DFT results

[RPA@r2SCAN] rhombohedral CdGaAsS (space group R3m): enthalpy of formation = -0.64 eV/atom
[r²SCAN] rhombohedral MgGeSe2 (space group R-3m): crystal density = 4.879 g/cm³, mean nearest-neighbour (NN) spacing = 2.771 Å, a = 3.947 Å, unit cell dimension c = 19.29 Å, mean Se-site bond distance (CN = 6) = 2.789 Å
[r2SCAN+rVV10+SOC] rhombohedral magnesium yttrium telluride (MgY2Te4) (space group R-3m): effective mass of electrons = 0.45 m0
[r²SCAN] Cu2ZnBr4 (space group I-42m): effective mass of electrons = 0.27 m0